Computed values

Ag3Cu (space group P4/nmm), (100) surface, 5.7 Å film by HSE06 hybrid DFT => work function 4.10 eV
ordered TaSe1.5Te0.5 (space group #187), O_{i}^0 center, periodic cell with 36 atoms by r2SCAN+D3(BJ) (remark: doubtful: the cells may differ in a second way, such as a distortion that only some of them made, so their differences needn't come from the stated change) => density of states within about 0.4 eV of the Fermi level 0.623 states/eV per atom
Y2PbTe4 (space group C2/m), (001) surface, 6.8 Å film by r2SCAN meta-GGA (remark: doubtful: it includes the strain energy of another functional's geometry) => surface energy 0.61 J/m²
tantalum vanadium germanide TaVGe (space group #62) by r2SCAN+SOC (remark: doubtful: it includes the strain energy of another functional's geometry) => energy of formation -0.47 eV per atom
ordered In0.5Ga0.5P (space group #160) by GAM => calculated widest gap near the Fermi level 1.173 eV, calculated gap between filled and empty levels 1.173 eV [experiment: In0.5Ga0.5P (alloy, F-43m): band gap = 1.9 eV (298 K, direct, random alloy (disordered Ga/In))]
Hf3ZrS8 (space group R-3m), sheet, 2 layers by DFT-LDA => cleavage energy 0.19 J/m²
Ba2Mn3As2O2 (space group I4/mmm), (100) surface, 7.8 Å film by TM (remark: not the ground state) => work function 3.02 eV
RuRh2Ga3 intermetallic (space group #123) by GGA-PBEsol (remark: without LO-TO splitting) => top optical phonon 257 cm⁻¹
BaSrIrGa (space group R3m), (11-20) surface, 6.5 Å film by r2SCAN+SOC => work function 2.62 eV
francium strontium fluoride FrSrF3 (space group #221), V_{F}^0 center, periodic cell with 35 atoms by DD-r2SCANH => calculated widest gap near the Fermi level 7.451 eV, calculated gap between filled and empty levels 2.945 eV, net spin moment of the cell 1 μB, largest spin moment on one atom 0.027 μB
tantalum niobium nitride Ta3Nb4N7 (space group #38), O_{N} center (site 1 of 7), x_O = 7.14% by PBEsol+DMFT => largest lasting moment of a d shell in the paramagnet 0.024 μB, largest instantaneous moment of a d shell 1.571 μB
magnesium sesquicarbide (Mg2C3) (space group #12), (1 0 0)-oriented surface, slab thickness = 18.6 Å by DFT-LDA => ionization potential 4.30 eV
titanium tantalum carbide Ti3TaC (space group #12), V_{Ti}^0 center (13-fold site), periodic cell with 30 atoms by HSE06 hybrid DFT => density of states within about 0.4 eV of the Fermi level 0.621 states/eV per atom
Ti3Pt2PdZn2Al (space group Amm2), (010) surface, 6.4 Å film by r2SCAN meta-GGA => surface energy 2.23 J/m²
LaPdAuSn2 (space group P21/m) by GGA-PBEsol => elastic Debye temperature 195.3 K
ordered YCu2Ga0.5Al1.5 (space group #21), Ge_{Al} center (4-fold site), 1/9 substitution by DFT-LDA => density of states within about 0.4 eV of the Fermi level 0.473 states/eV per atom